Computed values

When LaIn2BiTe3S (Pm, No. 6) is calculated with HSE06, the computed energy band gap is 0.6 eV.
We ran SevenNet-0 (machine-learned potential) on NdNi4In (F-43m, No. 216) (remark: without LO-TO splitting) and found that its highest phonon wavenumber at q = 0 (without LO–TO splitting) is 249 cm^-1.
We ran optB88-vdW on LaCoAl5 (P4/mmm, No. 123) (at 6 GPa) and found that its volume per atom is 18 A^3/atom.
We ran HSE06 on Li2HgSiS2Se2 (C2, No. 5) and found that its computed smallest direct gap is 2.624 eV.
We ran LDA on Sn2As2Te5 (P-3m1, No. 164) (+2% biaxial strain in the (0001) plane) and found that its volume per atom is 29 A^3/atom.
When Li2YGaTe4 (I-4, No. 82) is calculated with DD-PBE0, the computed smallest direct gap is 2.752 eV.
We ran r2SCAN on ZrTi2PdO (I4/mcm, No. 140) and found that its ρ(300 K) is 65 μΩ cm.
We ran HSE06 on Cd2Zn3SSe4 (R3m, No. 160) and found that its volume per atom is 25 A^3/atom.